The reaction O-H* + LaCp3 → O-La(C5H5)2* + CpH (first ligand exchange) on hydroxylated α-Al2O3(0001), with 15.3 bridging OH per nm² (1.37 nm² cell) was studied in transition-state theory on rev-vdW-DF2//r2SCAN+rVV10 (remark: r2SCAN+rVV10 missed its lab check on barriers), where its log10 of the rate constant of crossing the barrier in s⁻¹ (from the adsorbed state, 100 °C) equals -3.2, its log10 of the rate constant of crossing the barrier in s⁻¹ (from the adsorbed state, 200 °C) equals 0.3, its log10 of the rate constant of crossing the barrier in s⁻¹ (from the adsorbed state, 300 °C) equals 2.5 and its log10 of the rate constant of crossing the barrier in s⁻¹ (from the adsorbed state, 400 °C) equals 4.1.
The etch step (*N)(*O)2Si(NH2) + HF(g) + H2O(g) → (*N)(*O)2SiF + H2O(g) + NH3(g) (HF replacing NH2, with H2O as the proton's relay) on amorphous Si2N2O with NH2, OH and NH surface densities of 1.7, 3.4 and 3.4 nm⁻², respectively (central Si with r(Si–O) = 1.63, 1.64 Å and r(Si–N) = 1.71, 1.72 Å before reaction, scissile bond 1.71 Å, A_cell = 1.18 nm²) was studied in rev-vdW-DF2//r2SCAN+rVV10 (remark: r2SCAN+rVV10 missed its lab check on barriers; its edge-sharing tetrahedra may be unusually reactive; one patch of a glass that a learned potential made; one site of one small amorphous model; the surface is metastable, as it has a lower form), where its activation barrier (from the adsorbed state) equals 0.66 eV.